DFT results

* AuCuSn₂(10-10) [P-3m1], film thickness 7.3 Å: PBEsol density of states within about 0.2 eV of the Fermi level 0.547 states/eV per atom
* δ′-niobium nitride(10-10) [P6₃/mmc], film thickness 5.2 Å: LDA density of states within about 0.2 eV of the Fermi level 0.762 states/eV per atom
* Ni₃Cu₃Al₂(11-20) [R-3m], film thickness 4.1 Å: PBE density of states within about 0.2 eV of the Fermi level 0.756 states/eV per atom
* iron monoboride (FeB), (001)-oriented slab, roughly 8 angstroms thick: r2SCAN density of states within about 0.2 eV of the Fermi level 0.435 states/eV per atom, spin polarisation near the Fermi level -41.29 %, largest spin moment on one atom 2.446 μB
* HfN [P63/mmc]: vdW-DF2 density of states within about 0.2 eV of the Fermi level 0.267 states/eV per atom
* VHfTaSe₆ [R3], 2D slab, 2-layer stack: PBE+D3(BJ) density of states within about 0.2 eV of the Fermi level 0.454 states/eV per atom, spin polarisation near the Fermi level 40.78 %, largest spin moment on one atom 1.476 μB
* η2-AlCu: r2SCAN density of states within about 0.2 eV of the Fermi level 0.192 states/eV per atom
* PtNiGe₂(010) [Pmc2₁], film thickness 12.1 Å: r2SCAN density of states within about 0.2 eV of the Fermi level 0.534 states/eV per atom
* RuFe, (110)-oriented slab, around 8 angstroms thick, outermost ruthenium swapped out for rhodium: PBE+rVV10L density of states within about 0.2 eV of the Fermi level 1.493 states/eV per atom, spin polarisation near the Fermi level 11.05 %, largest spin moment on one atom 3.082 μB
* scheelite-type yttrium chromate(V), (001) surface, film thickness 5.6 Å: PBEsol density of states within about 0.2 eV of the Fermi level 0.385 states/eV per atom, spin polarisation near the Fermi level 99.85 %, largest spin moment on one atom 0.721 μB
* HfTiGe₂(010) [Amm2], film thickness 7.7 Å: PBE density of states within about 0.2 eV of the Fermi level 0.786 states/eV per atom
* Mo₂SiGe, (100)-oriented slab, roughly 10 angstroms thick: PBEsol density of states within about 0.2 eV of the Fermi level 0.787 states/eV per atom